Computed values

formula  space group  case  functional  energy relative to the unstrained cell [meV/atom]  shear stress [GPa]
Ta-Nb compound Ta₃Nb  No. 63  +3.38% shear strain between [001] and [100]  PET-MAD-S 1.6 (machine-learned potential)  2.395  1.307